DFT results

At the DFT-LDA level, wurtzite GaN co-doped with Ca (16.7% of cation sites) and Nb (8.33% of cation sites) (single-domain, fully relaxed Ga$_{36}$Ca$_{8}$Nb$_{4}$N$_{48}$ supercell, one special quasi-random structure) (remark: the same calculation in r2SCAN+rVV10 missed its lab check) shows a piezoelectric constant d33 of 7.7 pm/V, a piezoelectric constant d31 of -3.4 pm/V, a piezoelectric constant d15 of -5.1 pm/V and a piezoelectric constant d33,f of a clamped film (along c) of 4.75 pm/V.
At the r2SCAN+rVV10 level, MoF$_{6}$ adsorbed on the clean NiAl(110) surface (molecular adsorption, coverage 1.08 nm⁻²) (remark: partly dissociated, with a bond stretched by over 18%) shows a shortest bond from adsorbate Mo to surface Ni of 2.46 Å, a shortest bond from adsorbate F to surface Al of 1.78 Å and a largest change in Mo-F bond length on adsorption of 0.384 Å.
According to r2SCAN on HSE06 geometries, a substitutional Te atom in c-Si (charge +1, spin 1/2, about Td symmetry, nucleus: Si with 4 Si at 2.36 Å, 4.49 Å from the atom with the most spin, mean of 6 alike) (remark: probably depends on the cell's size; sensitive to the k-mesh) has a net spin on the atom (in its Voronoi cell) of 0.001 electrons.
At the r2SCAN + T-matrix and Boltzmann transport level, vanadium replacing Al in wurtzite AlN (space group P6$_{3}$mc) (charge state +2, free-carrier scattering neglected, defect concentration 1 × 10²⁰ cm⁻³) (remark: this method missed its lab check on dopants that give free carriers) shows a mean phonon-defect scattering rate from the mass change alone (2 THz) of 0.097 ns⁻¹, a mean phonon-defect scattering rate from the mass change alone (3 THz) of 0.57 ns⁻¹, a mean phonon-defect scattering rate from the mass change alone (4 THz) of 2.3 ns⁻¹, a mean phonon-defect scattering rate from the mass change alone (6 THz) of 31 ns⁻¹, a mean phonon-defect scattering rate from the mass change alone (8 THz) of 47 ns⁻¹ and a mean phonon-defect scattering rate from the mass change alone (12 THz) of 36 ns⁻¹.
According to r²SCAN, a Ga atom (neighbours O at 1.83, 1.83, 1.90 and 1.93 Å; nearest metal Ga at 2.82 Å; 3.17 Å from the defect) at interstitial H (charge +1; as a hydroxyl; nearest metals Ga at 2.5 Å, Ga at 2.5 Å, Ga at 2.7 Å, Ga at 2.8 Å and Ga at 3.1 Å) in a-In-Ga-O (cation ratio In:Ga = 1:5) (remark: such values missed their lab check; a learned potential made the glass) has a quadrupole coupling C_Q of ⁷¹Ga of 22.7 MHz and a field-gradient asymmetry η of 0.35.
According to DFT-LDA, wurtzite AlN co-doped with Ca (16.7% of cation sites) and Hf (16.7% of cation sites) ((0001)-oriented film at +2% biaxial strain, single Al$_{32}$Ca$_{8}$Hf$_{8}$N$_{48}$ special quasirandom structure) (remark: the same calculation in r2SCAN+rVV10 missed its lab check) has an electromechanical coupling kt² of 24.0 %.
According to HSE, interstitial Au in hexagonal La2O3 (space group P-3m1) (remark: a lower state may be missing; spin-orbit coupling matters here, and is left out; less sure for a partly filled d or f shell; r2SCAN misplaces the host's 4f levels; the host's gap may be too narrow; this method missed its lab check) has a transition level above valence band (+3/+1) of 1.44 eV, a transition level below conduction band (+3/+1) of 3.84 eV, a transition level above valence band (+1/-1) of 2.92 eV and a transition level below conduction band (+1/-1) of 2.35 eV.
According to r²SCAN, silicon substituted for aluminum at the coincidence interface of RhAl(110) and oxygen-terminated alpha-quartz SiO$_{2}$(0001) (substituting at the most open Al lattice site, areal density one solute per 1.25 nm², 10:6 cell matching, rotation angle 0°, SiO$_{2}$ in-plane strains of 0.9% and -1.1%) (remark: not checked against measurements; an idealized interface, with no sites tried inside the SiO2; the partner has distorted) has a segregation energy from a substitutional site in bulk RhAl (negative if bound) of -0.65 eV.
At the a collision-limit estimate on ωB97M-V//PBE0-D3(BJ) level, the gas-phase reaction [InH2(NH2)]2 → 2 InH2(NH2) (remark: not checked against measurements) shows a log10 of an upper bound on the high-pressure rate constant in s⁻¹ (200 °C) of -3.0, a log10 of an upper bound on the high-pressure rate constant in s⁻¹ (300 °C) of 0.9 and a log10 of an upper bound on the high-pressure rate constant in s⁻¹ (400 °C) of 3.7.
At the binary-encounter-Bethe (BEB) theory on Hartree-Fock orbitals with an ωB97M-V threshold level, gaseous MnMe(CO)4 (name: tetracarbonyl(methyl)manganese) (remark: not checked against measurements; Hartree-Fock's electronic state may differ from DFT's) shows a total electron-impact ionization cross section at 10 eV of 0.271 Å², a total electron-impact ionization cross section at 12 eV of 0.688 Å², a total electron-impact ionization cross section at 15 eV of 1.57 Å², a total electron-impact ionization cross section at 20 eV of 3.81 Å², a total electron-impact ionization cross section at 30 eV of 8.86 Å² and a total electron-impact ionization cross section at 50 eV of 13.9 Å².
At the PBEsol on HSE06 geometries level, Ir replacing Ga in Ga1 In1 O4 Zn1 (space group P2/m) (Ga and Zn ordered in rows, charge +3, spin 1/2, about Cs symmetry, nucleus: In with 6 O at 2.15 to 2.23 Å, 4.87 Å from the atom with the most spin) shows a quadrupole coupling eQVzz/h of ¹¹⁵In of 182 MHz and a net spin on the atom (in its Voronoi cell) of 0.000 electrons.
According to RPBE, hcp-Hf symmetric tilt GB, GB plane (11$\bar{2}$5), tilt axis [1$\bar{1}$00] (remark: the same calculation in r2SCAN missed its lab check; a lower structure may exist; may depend on the cell's size) has a grain boundary energy of 0.839 J/m².
At the HSE06 ΔSCF on r2SCAN geometries level, a Ga atom (with a share of the trapped electrons; neighbours O at 1.95, 2.03 and 2.03 Å; nearest metal Zn at 2.50 Å; 2.89 Å from the defect) at interstitial H (charge -1; as a hydroxyl; nearest metals Zn at 2.5 Å, In at 2.7 Å, In at 2.8 Å, Ga at 2.9 Å and Zn at 2.9 Å) in amorphous In-Ga-Zn oxide (In:Ga:Zn = 2:2:1) (remark: not checked against measurements; a learned potential made the glass; it may ionize in a larger cell; metals trap two of the electrons, and in HSE06 such forms are almost never as stable as charge +1; includes a lasting rearrangement of the glass; without the cell's charged background, about 0.2 eV higher per unit of positive charge) shows a core-level Ga 2p binding-energy shift (relative to its element's mean in the defect-free film) of -0.57 eV.
According to r2SCAN+rVV10, a 6-atom Co cluster on clean beta-phase Si$_{3}$N$_{4}$(0001) (most stable horizontal arrangement) (remark: the surface is metastable, as it has a lower form) has a shortest Co-Co distance within the cluster of 2.29 Å, a shortest distance to a surface N atom of 1.88 Å, a net Bader charge on the cluster of 2.66 e, a net Hirshfeld spin moment on the cluster of 13.1 μB and an adhesion energy against the free cluster frozen in this shape (positive if bound) of 18.33 eV.
At the scalar-relativistic ωB97M-V level, an isolated pair of neutral Li and Nb atoms (lowest electronic state found, spin-unrestricted) (remark: unlike r2SCAN's) shows a net number of unpaired spins (0.5 Å apart) of 0.00, a net number of unpaired spins (1.3 Å apart) of 0.00, a net number of unpaired spins (1.4 Å apart) of 0.00, a net number of unpaired spins (1.5 Å apart) of 0.00, a net number of unpaired spins (1.6 Å apart) of 0.00 and a net number of unpaired spins (1.8 Å apart) of 4.
According to RPBE//rev-vdW-DF2, SiFCH3 adsorbed on Mo(110) (remark: the same calculation in rev-vdW-DF2 missed its lab check) has a formation energy (against CH4(g), SiH4(g), HF(g) and H2(g)) of -1.27 eV.
At the PBE0-D3(BJ) level, gaseous Si(allyl)Me3 shows a shortest Si-C distance (centre to ligand) of 1.874 Å, a longest Si-C distance (centre to ligand) of 3.737 Å, an intrinsic atomic orbital charge on the central Si of 1.19 e and a Bader charge on the central Si of 2.83 e.
According to harmonic transition-state theory on RPBE//rev-vdW-DF2, the reaction SiH4* → SiH3* + H* on Cu(111) has a log10 of the backward rate constant in s⁻¹ (300 °C, per site at unit coverages) of 8.6 and a log10 of the reaction probability per collision from the gas (300 °C) of -5.5.
At the r2SCAN ΔSCF on r2SCAN+rVV10 geometries level, a surface Si atom (bonded to 4 Ni and Si, and to Cl of the adsorbate; 0.1 Å above the adsorbate-free surface's top heavy atom; one of 2 alike) beside reacted Cl2 (split into 2 × Cl (on Si)) on bare NiSi(010), in the setting Pnma, whose b is the shortest axis (coverage 0.89 per nm²) (remark: its lab check passed, but had no case like this; the thin slab distorts; the surface is metastable, as it has a lower form; other products may be lower) shows a core-level Si 2p3/2 binding energy (from the Fermi level, calibrated to one measured line) of 99.84 eV, a core-level Si 2p3/2 binding-energy shift (relative to the substrate's own line) of 0.27 eV, an initial-state part of the Si 2p3/2 shift (relative to the substrate's own line) of 0.18 eV and a final-state (screening) part of the Si 2p3/2 shift (relative to the substrate's own line) of 0.09 eV.
According to r²SCAN, interstitial O in Pt (space group Fm-3m) (most stable site, O next to 4 Pt) (remark: run without spin, though r2SCAN would give the crystal moments; rough, from a coarse k-mesh) has a relaxation volume of 13.2 Å³.
According to rev-vdW-DF2 on r2SCAN+rVV10 geometries, one CH4 molecule in low-k organosilicate glass (SiCOH) with a 1:1 CH3:Si ratio (Si$_{22}$C$_{22}$O$_{33}$H$_{66}$ supercell) (remark: not checked against measurements; the glass is a bond-switching model) has a solution energy at the lowest site (from the free gas, negative if bound, median over 5 cells) of -0.23 eV.
At the optB88-vdW//rev-vdW-DF2 level, the reaction Ni(dmap)2* → Ni(dmap)* + dmap* on Ni-terminated δ-Ni2Si(100) (axes b < a < c) (dmap: 1-dimethylamino-2-propoxide) (remark: the same calculation in rev-vdW-DF2 missed its lab check; DFT didn't follow the whole path) shows an activation barrier from the adsorbed reactant of 0.52 eV and an energy of the transition state relative to the gas-phase reactant of -2.29 eV.
At the PBE0-D3(BJ)//ωB97X-D3(BJ) level, the gas-phase electron-impact dissociative ionization e + POBr$_{3}$ → POBr$_{2}$⁺ + Br + 2e (remark: not checked against measurements) shows a thermochemical threshold energy at 0 K of 11.50 eV.
At the r²SCAN level, F_O in amorphous In-Zn oxide (In:Zn = 5:1) (for E$_{F}$ at the conduction band minimum and ½F$_{2}$ and ½O$_{2}$ reservoirs, at the oxygen site formerly bound to zinc at 1.86 and 1.98 Å and indium at 2.04 Å) (remark: a learned potential made the glass; not checked against measurements; one site in one model; the ion has left its site, so it's more like an interstitial near a neutral vacancy; in a larger cell the conduction band may take its electrons; includes a lasting rearrangement of the glass) shows a formation energy (charge -1) of -0.30 eV.